{"compound": "PtIrBa4", "space_group": "No. 15", "method": "r2SCAN+rVV10", "nearest neighbours (Ba–Ir) [Å]": 2.85, "nearest neighbours (Ba–Pt) [Å]": 3.04}
{"compound": "SnSc4C2Te", "space_group": "No. 187", "method": "r2SCAN meta-GGA", "nearest neighbours (Sc–C) [Å]": 2.32, "nearest neighbours (Sc–Te) [Å]": 2.97, "nearest neighbours (Sc–Sn) [Å]": 3.15}
{"compound": "K4ICl3", "space_group": "Cmmm", "method": "r2SCAN+rVV10", "nearest neighbours (K–Cl) [Å]": 3.09, "nearest neighbours (K–I) [Å]": 3.35}
{"compound": "ErSm2CeN4", "space_group": "No. 10", "method": "r2SCAN meta-GGA", "nearest neighbours (Er–N) [Å]": 2.45, "nearest neighbours (Ce–N) [Å]": 2.46, "nearest neighbours (Sm–N) [Å]": 2.52}
{"compound": "HgCsBr3", "space_group": "No. 221", "method": "r2SCAN+rVV10", "nearest neighbours (Hg–Br) [Å]": 2.78, "nearest neighbours (Cs–Br) [Å]": 3.92}
{"compound": "CuCoGe", "space_group": "No. 129", "method": "r2SCAN meta-GGA", "nearest neighbours (Co–Ge) [Å]": 2.34, "nearest neighbours (Cu–Ge) [Å]": 2.42}
{"compound": "ZrCu2Cs2Se4", "space_group": "No. 21", "method": "r2SCAN+rVV10", "nearest neighbours (Cu–Se) [Å]": 2.50, "nearest neighbours (Zr–Se) [Å]": 2.53, "nearest neighbours (Cs–Se) [Å]": 3.66}
{"compound": "Ir4ScLa", "space_group": "No. 216", "method": "r2SCAN meta-GGA", "nearest neighbours (Ir–Ir) [Å]": 2.66, "nearest neighbours (La–Ir) [Å]": 3.13, "nearest neighbours (Sc–Ir) [Å]": 3.13}
{"compound": "Rh2Ce3", "space_group": "No. 148", "method": "r2SCAN meta-GGA", "nearest neighbours (Ce–Rh) [Å]": 2.78}
{"compound": "Pd4Sr4Si3", "space_group": "No. 15", "method": "r2SCAN meta-GGA", "nearest neighbours (Pd–Si) [Å]": 2.45, "nearest neighbours (Sr–Pd) [Å]": 2.99}
{"compound": "Al2AuRu", "space_group": "No. 65", "method": "r2SCAN meta-GGA", "nearest neighbours (Au–Al) [Å]": 2.66, "nearest neighbours (Ru–Al) [Å]": 2.66}
{"compound": "MgSO3", "space_group": "No. 62", "method": "r2SCAN meta-GGA", "nearest neighbours (S–O) [Å]": 1.49, "nearest neighbours (Mg–O) [Å]": 2.01}
{"compound": "TcRb2BrCl5", "space_group": "No. 107", "method": "r2SCAN+rVV10", "nearest neighbours (Tc–Cl) [Å]": 2.36, "nearest neighbours (Tc–Br) [Å]": 2.51, "nearest neighbours (Rb–Cl) [Å]": 3.52}
{"compound": "Mn2AgAu8", "space_group": "C2/m", "method": "r2SCAN meta-GGA", "nearest neighbours (Mn–Au) [Å]": 2.79, "nearest neighbours (Ag–Au) [Å]": 2.88}
{"compound": "Sr2KIO6", "space_group": "No. 14", "method": "r2SCAN meta-GGA", "nearest neighbours (I–O) [Å]": 1.88, "nearest neighbours (Sr–O) [Å]": 2.49, "nearest neighbours (K–O) [Å]": 2.53}
{"compound": "UCuSrS4", "space_group": "No. 11", "method": "r2SCAN meta-GGA", "nearest neighbours (Cu–S) [Å]": 2.24, "nearest neighbours (U–S) [Å]": 2.69, "nearest neighbours (Sr–S) [Å]": 2.94}
{"compound": "Ca2Au3ZnSn4", "space_group": "P-4m2", "method": "r2SCAN meta-GGA", "nearest neighbours (Au–Sn) [Å]": 2.64, "nearest neighbours (Zn–Sn) [Å]": 2.74, "nearest neighbours (Ca–Sn) [Å]": 3.39}
{"compound": "P5N5Br10", "space_group": "No. 2", "method": "r2SCAN+rVV10", "nearest neighbours (P–N) [Å]": 1.57, "nearest neighbours (P–Br) [Å]": 2.17}
{"compound": "Nb4AlC2Sb", "space_group": "P-6m2", "method": "r2SCAN meta-GGA", "nearest neighbours (Nb–C) [Å]": 2.20, "nearest neighbours (Nb–Al) [Å]": 2.87, "nearest neighbours (Nb–Sb) [Å]": 2.89}
{"compound": "In3FeY2", "space_group": "No. 194", "method": "r2SCAN meta-GGA", "nearest neighbours (Fe–In) [Å]": 2.84, "nearest neighbours (Y–In) [Å]": 3.28}
{"compound": "ZnNi2P2", "space_group": "No. 12", "method": "r2SCAN meta-GGA", "nearest neighbours (P–P) [Å]": 2.22, "nearest neighbours (Ni–P) [Å]": 2.26, "nearest neighbours (Ni–Zn) [Å]": 2.56}
{"compound": "CoRbAsCl6", "space_group": "No. 5", "method": "r2SCAN+U+rVV10", "nearest neighbours (Co–Cl) [Å]": 2.45, "nearest neighbours (As–Cl) [Å]": 2.50, "nearest neighbours (Rb–Cl) [Å]": 3.23}
{"compound": "Ni5Ir4Ga4", "space_group": "I4/m", "method": "r2SCAN meta-GGA", "nearest neighbours (Ni–Ga) [Å]": 2.44, "nearest neighbours (Ni–Ni) [Å]": 2.47, "nearest neighbours (Ir–Ga) [Å]": 2.58}
{"compound": "FrSH", "space_group": "No. 87", "method": "r2SCAN+rVV10", "nearest neighbours (H–S) [Å]": 1.35, "nearest neighbours (Fr–S) [Å]": 3.70}
{"compound": "La2IrCu", "space_group": "P4/mmm", "method": "r2SCAN meta-GGA", "nearest neighbours (La–Ir) [Å]": 3.09, "nearest neighbours (La–Cu) [Å]": 3.19}
{"compound": "NdLiGe2", "space_group": "No. 62", "method": "r2SCAN meta-GGA", "nearest neighbours (Ge–Ge) [Å]": 2.51, "nearest neighbours (Li–Ge) [Å]": 2.57, "nearest neighbours (Nd–Ge) [Å]": 3.08}
{"compound": "SnZn2Ti5", "space_group": "No. 139", "method": "r2SCAN meta-GGA", "nearest neighbours (Ti–Zn) [Å]": 2.77, "nearest neighbours (Ti–Sn) [Å]": 2.86}
{"compound": "Sr2TeO5", "space_group": "No. 63", "method": "r2SCAN meta-GGA", "nearest neighbours (Te–O) [Å]": 1.88, "nearest neighbours (Sr–O) [Å]": 2.38}
{"compound": "NH4Cl·NH3", "space_group": "No. 29", "method": "r2SCAN+rVV10", "nearest neighbours (N–H) [Å]": 1.02, "nearest neighbours (H–Cl) [Å]": 2.19}
{"compound": "K4Cm2(CO3)3F4", "space_group": "C2", "method": "r2SCAN meta-GGA", "nearest neighbours (C–O) [Å]": 1.27, "nearest neighbours (Cm–F) [Å]": 2.28, "nearest neighbours (K–F) [Å]": 2.60, "nearest neighbours (K–O) [Å]": 2.64}
{"compound": "Sc2Ni2Rh4C", "space_group": "I4/mmm", "method": "r2SCAN meta-GGA", "nearest neighbours (Ni–C) [Å]": 1.91, "nearest neighbours (Rh–C) [Å]": 2.03, "nearest neighbours (Sc–Rh) [Å]": 2.73}
{"compound": "MgRb4Cl6", "space_group": "No. 167", "method": "r2SCAN+rVV10", "nearest neighbours (Mg–Cl) [Å]": 2.54, "nearest neighbours (Rb–Cl) [Å]": 3.17}